(100)-oriented Hf2Al surface (space group I4/mcm), d_slab = 13.5 Å by r²SCAN+rVV10+SOC → density of states within about 0.2 eV of the Fermi level 0.831 states/eV per atom
half-Heusler YbPdBi by HSE06 → density of states within about 0.2 eV of the Fermi level 0.691 states/eV per atom, mean Fermi velocity 4.785 10⁵ m/s
(100)-oriented LaNiRuGe2 surface (space group I-4m2), d_slab = 8.1 Å by HSE06 (remark: doubtful: the cells may differ in a second way, such as a distortion that only some of them made, so their differences needn't come from the stated change) → density of states within about 0.2 eV of the Fermi level 0.292 states/eV per atom
(100)-oriented tetragonal Sr2CoOsO6 surface, d_slab = 11.0 Å by PBEsol (remark: doubtful) → density of states within about 0.2 eV of the Fermi level 0.664 states/eV per atom, spin polarisation near the Fermi level -28.06 %, largest spin moment on one atom 2.371 μB
CoCuAl (space group P21/m), (100) surface, 7.7 Å film by r²SCAN+rVV10 → density of states within about 0.2 eV of the Fermi level 0.483 states/eV per atom, spin polarisation near the Fermi level -26.87 %, largest spin moment on one atom 1.805 μB
(110)-oriented Co5CuGa4 surface (space group P4/mmm), d_slab = 8.0 Å by r²SCAN → density of states within about 0.2 eV of the Fermi level 0.501 states/eV per atom, spin polarisation near the Fermi level -21.61 %, largest spin moment on one atom 1.849 μB
Au4Al (space group I4/m), (110) surface, 10.2 Å film by SCAN+rVV10 (remark: doubtful) → density of states within about 0.2 eV of the Fermi level 0.241 states/eV per atom
(010)-oriented orthorhombic copper germanium selenide surface, d_slab = 17.5 Å by PBEsol → density of states within about 0.2 eV of the Fermi level 0.141 states/eV per atom
(11-20)-oriented Sc2SnN surface (space group P6_3/mmc), d_slab = 8.2 Å by r²SCAN+SOC → density of states within about 0.2 eV of the Fermi level 0.560 states/eV per atom
(100)-oriented GdPt2Si2 surface (space group P4/nmm), d_slab = 8.3 Å by HSEsol → density of states within about 0.2 eV of the Fermi level 0.212 states/eV per atom, spin polarisation near the Fermi level 16.48 %, largest spin moment on one atom 7.111 μB
(11-20)-oriented BaCaNi4Ge2 surface (space group P-6m2), d_slab = 10.2 Å by BLYP (remark: doubtful) → density of states within about 0.2 eV of the Fermi level 0.670 states/eV per atom
(11-20)-oriented La5NS4 surface (space group R-3m), d_slab = 6.0 Å by r²SCAN → density of states within about 0.2 eV of the Fermi level 0.512 states/eV per atom
La2GaTe (space group Cmcm), (001) surface, 4.4 Å film by r²SCAN+SOC → density of states within about 0.2 eV of the Fermi level 0.576 states/eV per atom
(110)-oriented TiPtAu surface (space group I4mm), d_slab = 7.1 Å by LDA → density of states within about 0.2 eV of the Fermi level 0.723 states/eV per atom
(100)-oriented CaY3Zr2N6 surface (space group C2/m), d_slab = 21.3 Å by HSE12s → density of states within about 0.2 eV of the Fermi level 0.122 states/eV per atom
(10-10)-oriented Hf4In2BN surface (space group P-3m1), d_slab = 11.5 Å by PBEsol → density of states within about 0.2 eV of the Fermi level 0.615 states/eV per atom